DFT results

| formula | symmetry | system | method | remark | result |
|---|---|---|---|---|---|
| MnCuSb | F-43m, no. 216 | (110) surface plane, MnCuSb-terminated, with MnCuSb beneath | r2SCAN meta-GGA | - | work function Φ 4.33 eV |
| AlN | - | Ru_Al | r²SCAN with HSE06 band edges | - | N_unpaired (q = -3) 2 |
| BaSb₂B₄O₁₂ | C2/c, no. 15 | (001) surface plane, terminated by a half layer of Sb, with O beneath | r2SCAN meta-GGA | - | computed surface bandgap Eg 2.26 eV |
| GaAlSbAs | R3m, no. 160 | (11-20) surface plane, GaAlSbAs-terminated, with GaAlSbAs beneath | r²SCAN+rVV10 | - | surface energy σ 0.70 J m⁻² |
| TaIr | Pmma, no. 51 | (100) surface plane, TaIr-terminated, with TaIr beneath | r2SCAN meta-GGA | - | Δz of surface Ta (positive away from the slab center) 0.11 Å; Δz of surface Ir (positive away from the slab center) -0.18 Å |
| RuRh₄Al₅ | P4/mmm, no. 123 | (001) surface plane, Al-terminated, with Ru beneath and, on the other side, Rh-terminated, with Al beneath | r2SCAN meta-GGA | - | average surface energy of the two slab faces 2.64 J m⁻²; half the trace of the mean surface stress tensor (tensile positive) 0.1 N/m |
| γ-CuMoO₄ | - | (010) surface plane, O-terminated, with MoO, Cu, O, O and O beneath, from the bulk band edges | r2SCAN meta-GGA | - | conduction band minimum below the vacuum level 5.98 eV |
| Cd₃BeSe₄ | P-43m, no. 215 | Cd_Se, at the allowed chemical potentials that minimize its formation energy | r²SCAN+rVV10 with HSE06 band edges | - | E_form at the VBM (q = +2) -0.57 eV |
| VB₃ | R-3m, no. 166 | (10-11) surface plane, B-terminated, with B and B beneath | r2SCAN meta-GGA | - | work function Φ 5.66 eV |
| LiBO₂ | I-42d, no. 122 | Hᵢ, at the allowed chemical potentials that minimize its formation energy | r²SCAN with HSE06 band edges | - | E_form (EF at midgap) 3.19 eV |
| Sr₂RhTaO₆ | I4/m, no. 87 | Rh_Sr | DD-RSH-CAM | - | donor level (0/+1) above Ev 1.52 eV; donor level (0/+1) below Ec 2.70 eV; triple acceptor level (-3/-2) above Ev 4.10 eV; triple acceptor level (-3/-2) below Ec 0.12 eV |
| Ba6NiPt2 | C2/m | - | r²SCAN+rVV10 | - | energy per unit area required to peel a layer from the bulk 32.7 meV/Å²; exfoliation energy 193 meV/atom; monolayer density of states at the Fermi level 1.10 per eV per atom; single-layer work function Φ 2.43 eV; layer height h from lowest to highest nucleus 3.29 Å |
| FeSn2 | I4/mcm | (100) surface, ending in Sn over Fe | r2SCAN meta-GGA | - | Δz of surface Sn (positive away from the slab center) 0.08 Å |
| MgSnN₂ | I-42d, no. 122 | Pr_Mg | HSE06 hybrid DFT | 4f levels left out | donor level (0/+1) above Ev 2.15 eV; donor level (0/+1) below Ec 0.03 eV |
| Sr₄Ga(CN₂)N₃ | P2₁/c, no. 14 | (100) surface plane, N-terminated, with C beneath, from the bulk band edges | HSE06 hybrid DFT | - | IP 5.60 eV |
| YCo3 | R-3m | (10-11) surface, ending in half a plane of Y over Co | r2SCAN meta-GGA | - | local moment on the cobalt atoms nearest the surface 1.92 μ_B; local moment on the yttrium atoms nearest the surface 0.23 μ_B |
| Cd2OSe | I-42d | O vacancy | r²SCAN with HSE06 band edges | further charges may be stable | transition level (0/+2) above Ev 0.76 eV; transition level (0/+2) below Ec 0.08 eV |
| CsTaB₂O₆ | Pmn2₁, no. 31 | v_O, at (0, 0.04, 0.38), Wyckoff 2a | r²SCAN with HSE06 band edges | further charges may be stable | N_unpaired (q = +2) 0.00; N_unpaired (q = +1) 1 |
| SrAl₂GeO₆ | C2/c, no. 15 | Hᵢ | HSE06 hybrid DFT | - | transition level (-1/+1) above Ev 4.22 eV; transition level (-1/+1) below Ec 1.39 eV |
| ZnTiF₆ | R-3, no. 148 | Zn_Ti | r²SCAN with HSE06 band edges | further charges may be stable | double acceptor level (-2/-1) above Ev 4.10 eV; double acceptor level (-2/-1) below Ec 2.45 eV |
| Ca₂ThSi₈O₂₀ | I422, no. 97 | Er_Ca, at the allowed chemical potentials that minimize its formation energy | r²SCAN with HSE06 band edges | - | E_form (EF at midgap) -0.55 eV |
| Bi₁₄MoO₂₄ | P1, no. 1 | (1-11) surface plane, BiO-terminated, with Bi₂O₃ beneath, from the bulk band edges | HSE06 hybrid DFT | - | conduction band minimum below the vacuum level 2.06 eV |
| Nb2C | Pnma | - | r2SCAN meta-GGA | - | volume 14.1 Å^3/atom |
| Si | - | (Se_Si + Ga_Si) complex | HSE06 hybrid DFT | shallow levels aren't counted | highest charge state in which the defect is stable 1 e; lowest stable net charge 0 e |